## HfSe2, 2D form, -0.8% biaxial strain in its plane
PBE results
remark: without LO-TO splitting
highest zone-center phonon frequency: 225 cm⁻¹

## Pd4Se in #114, +1% uniaxial strain along [001]
rSCAN results
density of states within about 0.2 eV of the Fermi level: 0.463 states/eV per atom

## Co3Ru3MoTi in #99
r2SCAN results
volume: 13 Å³ per atom

## CoBiSr3O6 in #167
r2SCAN results
largest spin moment on one atom: 0.000 μB

## SnCa6GeO2 in #123
PBEsol results
volume: 21 Å³ per atom

## alpha-AlLiO2, +2.4% uniaxial strain along [1-100], other dimensions held
GW (G0W0@PBE) results
calculated smallest direct gap: 8.558 eV

## B3 AlP
GW (G0W0@PBE) results
calculated smallest direct gap: 4.044 eV
measured: smallest direct gap = 3.56 eV (300 K)

## SnSiC2 in #186, +4.5% shear strain between [1-100] and [0001]
r2SCAN results
remark: doubtful
mean electron effective mass: 0.31 electron masses